Computed values

DFT (r2SCAN) predicts that SrVSbO6 (Cm) has a V–neighbour distance averaged over the 5 closest atoms of 1.883 angstrom and a Sb–neighbour distance averaged over the 5 closest atoms of 1.970 angstrom.